r2SCAN meta-GGA predicts that a silicon substitutional on gallium (11-fold site) in Ga4Mg7 [P-6m2] (1/12 substitution) has a mean density of states in a window of roughly ±0.4 eV centred on EF of 0.277 states/eV per atom.

DFT (PBEsol) predicts that ReMoS2Te2 [Imm2] has a mean density of states in a window of roughly ±0.4 eV centred on EF of 0.421 states/eV per atom.

DFT (PBEsol) gives Ti6CuGa2 [P-62m] a mean density of states in a window of roughly ±0.4 eV centred on EF of 1.149 states/eV per atom, a GH of 64.44 GPa, an E_Hill of 166.5 GPa, an elastic stiffness c11 of 221.1 GPa, an elastic stiffness c12 of 96.25 GPa and an elastic stiffness c13 of 94.05 GPa.

vdW-DF-cx gives Al2In3N3As2 [Cm] a mean density of states in a window of roughly ±0.4 eV centred on EF of 0.061 states/eV per atom.

HSE06 hybrid DFT predicts that a manganese substitutional on niobium in AuNb3 [Pm-3n] (1/24 substitution) has a mean density of states in a window of roughly ±0.4 eV centred on EF of 0.753 states/eV per atom, a spin polarization near EF of 14.64 %, a M_tot per cell of 10.92 μB and a maximum spin magnetic moment on a single atom of 4.202 μB.

DFT (PBEsol) predicts that an iridium substitutional on platinum (site 2 of 3) in Ni3Pt5Fe2 [P4/mmm] (doped with 10% iridium) has a mean density of states in a window of roughly ±0.4 eV centred on EF of 1.292 states/eV per atom, a spin polarization near EF of -4.93 %, a M_tot per cell of 12.1 μB and a maximum spin magnetic moment on a single atom of 2.880 μB.

DFT (PBEsol) gives a neutral H interstitial in BaIrRhB2 [I-4m2] (25-atom cell) a mean density of states in a window of roughly ±0.4 eV centred on EF of 0.288 states/eV per atom.

HISS predicts that a neutral tungsten monovacancy (next to 4 Pd, 6 Pt and 2 W) in PdPt3W2 [Pmm2] (36-atom simulation cell) has a mean density of states in a window of roughly ±0.4 eV centred on EF of 0.395 states/eV per atom.

BEEF-vdW gives a neutral Sb vacancy in SrCu2SnSb2 [P-3m1] (24-atom cell) a mean density of states in a window of roughly ±0.4 eV centred on EF of 0.392 states/eV per atom.

HSE06 hybrid DFT predicts that Co substituting for Pt in SrMgHfPt2 [I-4m2] (1 in 10) has a mean density of states in a window of roughly ±0.4 eV centred on EF of 0.477 states/eV per atom.

r2SCAN meta-GGA gives an iridium substitutional on iron in A-site-ordered perovskite Cu3Fe4YO12 (1/8 substitution) a mean density of states in a window of roughly ±0.4 eV centred on EF of 0.244 states/eV per atom, a spin polarization near EF of -33.50 %, a M_tot per cell of 25.04 μB and a maximum spin magnetic moment on a single atom of 3.765 μB.

MS-PBEl gives W2Nb2S5Te3 [P3m1] a mean density of states in a window of roughly ±0.4 eV centred on EF of 0.478 states/eV per atom.

WC predicts that Al2NiRh [P4/mmm] has a mean density of states in a window of roughly ±0.4 eV centred on EF of 0.464 states/eV per atom.

DFT-LDA gives CoNbP [Pnma] a mean density of states in a window of roughly ±0.4 eV centred on EF of 0.721 states/eV per atom.

r2SCAN meta-GGA gives neutral zinc on the nickel site (site 2 of 2) in ZnNi4O8 [R-3m] (26-atom simulation cell) (remark: not the ground state) a mean density of states in a window of roughly ±0.4 eV centred on EF of 0.190 states/eV per atom, a spin polarization near EF of 9.47 %, a M_tot per cell of 3.57 μB and a maximum spin magnetic moment on a single atom of 1.584 μB.

HSEsol gives Al3Ni2Ta [P4/mmm] a mean density of states in a window of roughly ±0.4 eV centred on EF of 0.286 states/eV per atom.